Simulation summary

| formula | space group | case | functional | remark | solution enthalpy referenced to the pure solute element [eV] |
|---|---|---|---|---|---|
| NbRuP | Pnma | Mn at infinite dilution | r²SCAN | it replaces Nb; with a chemical potential of -1.52 eV for the replaced atom | -0.25 |